Computed values

r2SCAN+U run on Mg8V15AsO31N (P1, no. 1) finished: volume per atom = 11 Å³/atom
r²SCAN run on double perovskite tricalcium tungstate finished: bulk modulus = 132 GPa
r²SCAN run on ThHfPd6 (P63/mmc, no. 194) finished: bulk modulus = 170 GPa
HSE06 run on KCa2Mo2O8(OH)·H2O (Cm, no. 8) finished: theoretical band-gap energy = 6.0 eV
r²SCAN run on Mg3Hf4NbN8 (P-4m2, no. 115) (remark: the magnetic order is undecided) finished: magnetization M = 0.0 Bohr magnetons per atom
r²SCAN run on BiSc3S6 (P21/m) finished: enthalpy of formation = -1.7 eV/atom
r²SCAN run on Gd16Si7O36(AsO4) (P1), element: As finished: electric field gradient Vzz at the As site = -10.32 10²¹ V/m², asymmetry parameter of the electric field gradient at the arsenic site = 0.30, ⁷⁵As quadrupolar coupling constant CQ = 77.6 MHz, nuclear quadrupole resonance frequency of arsenic-75 = 39.4 MHz
HSE06 run on NaCuAl2S4 (Pmn21, no. 31) finished: theoretical band-gap energy = 3.1 eV
r²SCAN run on AgAu3Sc4O8 (P2/m, no. 10) finished: theoretical density = 7.58 g cm⁻³, ΔE vs. competing phases = 9 meV atom⁻¹, cohesive energy = 5.69 eV/atom
r2SCAN+U run on K3Mo2O8 (C2/c, no. 15) (remark: the magnetic order is undecided) finished: magnetization M = 0.1 Bohr magnetons per atom
HSE06 run on Tm2Hf2O7 (thulium hafnate) (P1, no. 1) finished: clamped-ion dielectric permittivity ε(∞) = 3.95, lowest zone-centre optical mode frequency = 77 cm⁻¹, frequency of the highest optical mode at the Γ point (LO–TO splitting included) = 788 cm⁻¹
r²SCAN run on Co4PtB3(111) surface (I4/mcm, no. 140) finished: surface energy = 2.0 J/m^2
r²SCAN run on Hf2Zr2TiSi4 (P41212, no. 92) finished: theoretical density = 7.41 g cm⁻³, cohesive energy = 6.20 eV/atom, total density of states (TDOS) at EF = 0.562 per eV per atom
r²SCAN run on ScFe4P2(201) surface (P42/mnm, no. 136) finished: surface energy = 1.8 J/m^2
r2SCAN+U run on KCu3Ni3Ga(P2O7)4 (P2, no. 3) finished: volume per atom = 11 Å³/atom
HSE06 run on CaTi4Sn3O12 (P4mm, no. 99) finished: theoretical band-gap energy = 2.2 eV